* AgVF6 (C2/m), +1% uniaxial strain along [010]: GGA-PBEsol (remark: doubtful) static dielectric constant 8.0